Calculated properties

## oxygen diffusion via Si⁰–Si²⁺–SiH2, with SiH2 on one O site, in thick SiO2/Si(001) interface model F (entry 52: d(Si–Si) = 2.33 Å, ∠Si–O–Si = 155°) at strain ε = -3.0%
PET-MAD (a learned potential) results
reaction energy of the hop: -0.454 eV
hopping barrier: 1.57 eV

## Si hopping along Sn(for Si²⁺)-O-Si⁴⁺ at a Si(001)/SiO2 interface, model A (across 17: Si-O-Si 144°)
PET-MAD (a learned potential) results
ΔE_f referenced to the same atom in the Si crystal: 1.64 eV
reaction energy of the hop: 1.82 eV

## exchange between HCOF and F2(H3C)Si–OCF3
OrbMol (a learned potential, on PBE0 structures) results
E_act: 1.437 eV
ΔE_rxn: -0.362 eV

## (10-11) Ru GB with O solute in interstitial void 3
LDA (SIESTA, unrelaxed, minimal basis) results
specific resistance: 0.5251 fΩ m²